First-principles data

clean (110) facet of Mo, reaction MoO2Cl2 → MoOCl2* + O* at a full inhibitor layer of butylamine (bound by BuNH2 → C4H10N* + ½ H2; 5.9 per nm²), less one molecule per cell,, at a gas pressure of 10 Pa, in a 1.54 nm² simulation cell by transition-state theory on optB88-vdW//r2SCAN+rVV10 (remark: not checked against measurements; from a constrained structure, not a true saddle; the adsorbed precursor is ionized, so this holds only at about one per cell; the top may be a constrained point on the way into the layer; with estimated vibrations) → Arrhenius activation energy for reaction from the adsorbed state (400 °C) 0.28 eV, log k (base 10, k in s⁻¹) for the surface reaction from the adsorbed state at 400 °C 10.1
transition state in the aqueous cleavage of the Si-Si bond of SiH(SiH3)2-SiH3 (a cluster model of silicon) by water (helped by HF), 3 further explicit waters, etchant at 1 mol/L, direct path with no adduct; at this point: Si-O forms, Si-Si breaks and 5 H transfers by ωB97M-V/SMD//B3LYP-D4 → WBI(Si–Si_leaving) 0.17, partial charge on the central Si from IAO population analysis 0.60 e, IAO partial charge of the leaving silicon atom -0.20 e, WBI of the forming Si–O bond 0.62
MnP-type NiSi(010) / CsCl-type IrAl(110) junction, stacking from bottom to top, 4:9 coincidence cell, strain ≤ 1.9%, close-packed rows rotated by 9° from one crystal to the next by DFT-PBEsol (remark: the same calculation in r2SCAN missed its lab check; an idealized interface) → work of adhesion (W_adh) between the lower NiSi slab and the upper IrAl slab 3.33 J/m2
loss of one I atom from adsorbed AlI4 to the surface, forming AlI3* and I*, on Al-terminated CuAl2(001) (θ phase) by harmonic transition-state theory on optB88-vdW//rev-vdW-DF2 (remark: the same calculation in rev-vdW-DF2 missed its lab check on barriers) → base-10 logarithm of the per-site reverse rate constant in s⁻¹ at 300 °C and unit coverages 11.6
amorphous InGaO_x (In/Ga = 1/1), O atom (bonded to 3 In and 1 Ga; to 2 In and 1 Ga without the defect; 3.76 Å from the defect) at interstitial H (charge -1; as H on metal; nearest metals Ga at 1.8 Å, In at 2.0 Å, In at 2.7 Å, In at 3.1 Å and In at 3.4 Å) by DFT-r2SCAN (remark: such values missed their lab check; a learned potential made the glass; usually not the lowest form at this charge; includes a lasting rearrangement of the glass; the sign means little, as η is near 1) → ¹⁷O NMR quadrupolar coupling parameter C_Q 2.95 MHz, EFG tensor asymmetry 0.99
isolated neutral La–Pt diatomic system, pair energy minus the sum of the isolated-atom energies, lowest state found by scalar-relativistic r2SCAN (remark: not checked against measurements; r2SCAN's free La atom has a configuration that isn't the lowest in ωB97M-V; lacks spin-orbit coupling, which matters here) → energy relative to the separated atoms at R = 2 Å -4.574 eV, energy relative to the separated atoms at R = 2.2 Å -6.138 eV
the reaction Ni(CO)4* → Ni(CO)3* + CO* on Al/Ni-terminated NiAl(110) precovered with 2.1 C2H5 per nm², 0.94 nm² cell by optB88-vdW//rev-vdW-DF2 (remark: the same calculation in rev-vdW-DF2 missed its lab check on clean surfaces' barriers; no saddle was found on the path) → maximum energy along the proposed reaction path, relative to the gas-phase reactant -1.46 eV
orthorhombic YMg4Cu in Cmmm, no. 65, r2SCAN-relaxed structure, c < a < b by PBEsol + Boltzmann transport with a constant relaxation time (remark: the same calculation in r2SCAN missed its lab check on Hall coefficients for a constant mean free path; a component's sign depends on the scattering that is assumed; so anisotropic that a polycrystal's value can lie far from the mean) → ordinary low-field Hall coefficient RH for B ∥ a at 295 K (negative for electrons) 0.176 ×10⁻¹⁰ m³/C, ordinary Hall coefficient R0 at 295 K in a weak field parallel to b (negative for electron-like carriers) 0.404 ×10⁻¹⁰ m³/C, low-field ordinary Hall coefficient RH at 295 K for B ∥ c -1.67 ×10⁻¹⁰ m³/C, ordinary Hall coefficient R0 in the weak-field limit at 295 K, averaged over directions (negative for electron-like carriers) -0.363 ×10⁻¹⁰ m³/C
a-HfO2 slab with 6.7 surface OH per nm², reaction O-H* + Hf(NMe2)4 → O-Hf(NMe2)3* + HNMe2 (Hf(NMe2)4 = tetrakis(dimethylamido)hafnium) at a full inhibitor layer of 1,3-dimethylimidazol-2-ylidene (bound by IMe + H* → C5H9N2*; 0.8 per nm²), at a gas pressure of 10 Pa, in a 1.19 nm² simulation cell by transition-state theory on r2SCAN+rVV10 (remark: not checked against measurements; crowded by its periodic images; one patch of a glass that a learned potential made; with estimated vibrations) → lg(r_net / s⁻¹) per site, competing pathways excluded, T = 150 °C 4.1, lg(r_net / s⁻¹) per site, competing pathways excluded, T = 250 °C 4.1, lg(r_net / s⁻¹) per site, competing pathways excluded, T = 350 °C 4.0
isolated neutral S–Ge diatomic system, best candidate found for the electronic ground state by scalar-relativistic r2SCAN → energy difference ΔE between the second-lowest and lowest electronic configurations found at a separation of 0.3 Å 0.44 eV, energy difference ΔE between the second-lowest and lowest electronic configurations found at a separation of 0.35 Å 0.68 eV, energy difference ΔE between the second-lowest and lowest electronic configurations found at a separation of 0.6 Å 0.27 eV
gas-phase reaction Ti(OiPr)4 → Ti(OH)(OiPr)3 + propene by ωB97M(2)//PBE0-D3(BJ) (remark: not checked against measurements) → single-step enthalpy barrier at 298 K 242.8 kJ/mol
methyl-functionalized amorphous SiO2 (model of SiOCH) with 2.8 Si-CH3/nm² and 1.4 OH/nm², bis(cyclopentadienyl)ruthenium adsorbed on a full inhibitor layer of bis(dimethylamino)dimethylsilane (bound by SiMe2(NMe2)2 + H* → SiC4H12N* + C2H7N; 0.7 per nm²), simulation cell cross-section 1.45 nm² by transition-state theory on optB88-vdW//r2SCAN+rVV10 (remark: not checked against measurements; one patch of a glass that a learned potential made; the slab may have a lower form; with estimated vibrations) → Arrhenius activation energy of molecular desorption at 250 °C 0.70 eV, log10 k_des (k_des in s⁻¹) for desorption of the intact molecule at 150 °C 7.9, log10 k_des (k_des in s⁻¹) for desorption of the intact molecule at 250 °C 9.5, log10 k_des (k_des in s⁻¹) for desorption of the intact molecule at 350 °C 10.6